First-principles data

Task: estimate the r2SCAN+rVV10//rev-vdW-DF2 result for an adlayer of atomic O on Ru(10-15) (1.35 nm² cell).
Answer: mean formation energy per adsorbate (14.8 per nm², against O2(g)) -2.30 eV and mean formation energy per adsorbate (17.7 per nm², against O2(g)) -2.09 eV

Q: What does HSE06 on r2SCAN geometries give for a Zn atom (neighbours O at 1.93, 1.98, 2.06 and 2.13 Å; nearest metal Zn at 2.80 Å; 3.3 Å from the defect) at interstitial H (charge +1; as a hydroxyl; nearest metals In at 2.5 Å, Zn at 2.6 Å, Zn at 2.8 Å, Ga at 2.9 Å and Zn at 3.2 Å) in amorphous InGaZnO4 with a low mass density of 5.53 g cm⁻³ (remark: such values missed their lab check; a learned potential made the glass)?
A: The quadrupole coupling C_Q of ⁶⁷Zn is 33.9 MHz and the field-gradient asymmetry η is 0.57.

Q: What does PBEsol (partly with r2SCAN force constants) + T-matrix give for Te at the C position in 3C-SiC (net charge: +1, unpaired electrons: 1) (remark: not checked against measurements; the defect's scattering is probably a little low; a weak resonance can come from the cell's size; leaves out scattering by the defect's spin or reorientation)?
A: The resonant phonon-scattering frequency is 3.7 THz.

Task: estimate the r2SCAN+rVV10 result for single chromium atom on free-standing graphene with a C monovacancy under a 2% biaxial tensile strain (remark: this method missed its lab check).
Answer: binding energy (at its deepest site, against the free atom, positive if bound) 6.46 eV, energy relative to the free atom (at the transition state for passing through) -3.83 eV, energy relative to bulk Cr (at its deepest site) -2.71 eV and energy relative to bulk Cr (at the transition state for passing through) -0.08 eV